First-principles data

fcc Co (100) grown on fcc Ni (100), fit 2 by r2SCAN+rVV10 -> work of separation 5.70 J/m², shortest distance across 2.45 Å, contact potential -0.572 eV